Simulation summary

cubic IrAg3 (#221)
functional: DFT-PBE
energy of formation: 0.41 eV/atom

HfZr2TiN4 (P2/m)
functional: DFT-r2SCAN
energy of formation: -1.90 eV/atom

tetragonal In4CuAg (#97)
functional: vdW-DF2
remark: doubtful: it includes the strain energy of another functional's geometry
energy of formation: 0.19 eV/atom

monoclinic Ga3AlC2O2 (#6)
functional: MACE-MPA-0 (machine-learned potential)
remark: doubtful: it includes the strain energy of another functional's geometry
energy of formation: -0.75 eV/atom